Simulation summary

formula & space group & functional & shortfall of the RPA's cohesive energy [eV per atom] \\
\hline
Si$_{3}$B$_{22}$C$_{4}$ & Cm & derived from diffusion Monte Carlo on cohesion (with LDA's fixed nodes) and from the RPA on formation and cohesion (on r2SCAN's orbitals) & 0.39 \\
SbO(AsO$_{4}$) & C2/c & derived from diffusion Monte Carlo on cohesion (with LDA's fixed nodes) and from the RPA on formation and cohesion (on r2SCAN's orbitals) & 0.31 \\
boron carbide & Cc & derived from diffusion Monte Carlo on cohesion (with LDA's fixed nodes) and from the RPA on formation and cohesion (on r2SCAN's orbitals) & 0.45 \\
Ca$_{2}$NI & R$\bar{3}$m & derived from diffusion Monte Carlo on cohesion (with LDA's fixed nodes) and from the RPA on formation and cohesion (on r2SCAN's orbitals) & 0.25 \\
ordered MgSe$_{0.75}$S$_{0.25}$ & R3m & derived from diffusion Monte Carlo on cohesion (with LDA's fixed nodes) and from the RPA on formation and cohesion (on r2SCAN's orbitals) & 0.19 \\
antifluorite dicalcium silicide & - & derived from diffusion Monte Carlo on cohesion (with LDA's fixed nodes) and from the RPA on formation and cohesion (on r2SCAN's orbitals) & 0.22 \\
Ca$_{2}$SBr$_{2}$ & R$\bar{3}$m & derived from diffusion Monte Carlo on cohesion (with LDA's fixed nodes) and from the RPA on formation and cohesion (on r2SCAN's orbitals) & 0.31 \\
strontium arsenate & R$\bar{3}$m & derived from diffusion Monte Carlo on cohesion (with LDA's fixed nodes) and from the RPA on formation and cohesion (on r2SCAN's orbitals) & 0.23 \\
LiB$_{2}$C$_{5}$N & Pnma & derived from diffusion Monte Carlo on cohesion (with LDA's fixed nodes) and from the RPA on formation and cohesion (on r2SCAN's orbitals) & 0.41 \\